Within r²SCAN, O vacancy with added N near the amorphous HfO2/amorphous InGaZn4O7 interface (at a depth of 0.9 Å in amorphous InGaZn4O7 from interface 2) (remark: one site in one model; a metastable level in HSE06; the glass itself may hold the carrier; the same calculation in HSE06 missed its lab check) is found to have a thermodynamic charge-state transition energy (0/-1) measured from the valence band top of amorphous InGaZn4O7 of 0.79 eV. Within HSE06, substitutional Sn on an Zn site with added H near the amorphous Al2O3/amorphous InGaZn4O7 interface (at a depth of 6.8 Å in amorphous InGaZn4O7 from interface 1) (remark: one site in one model; one charge is only metastable; the glass itself may hold the carrier; this method missed its lab check) is found to have a thermodynamic charge-state transition energy (+3/+2) measured from the valence band top of amorphous InGaZn4O7 of 3.03 eV.